Calculated properties

- Ti(CH3)Cl3 adsorbed on Al-terminated γ-TiAl(110) precovered with 6.6 C2H5 per nm², slab cell with a surface area of 1.37 nm²: optB88-vdW//rev-vdW-DF2 (remark: the same calculation in rev-vdW-DF2 missed its lab check on clean surfaces; the surface itself rearranges; an adsorbed state may be short-lived; may include a further rebuilding of the surface; it binds differently on the clean surface) shift in adsorption energy vs. the clean surface (positive if weaker) 1.74 eV
- Zn2SnO4 (P4122) with Al on 3.12% of the Zn sites (7.7×10²⁰ cm⁻³), periodic array of neutral dopants, site beside 6 O, at the undoped r2SCAN lattice: DFT-r2SCAN (remark: the same calculation in HSE06 missed its lab check) SOC-induced change in the optical effective mass (undoped host, rigid-band approximation, same electron concentration) 0.0 %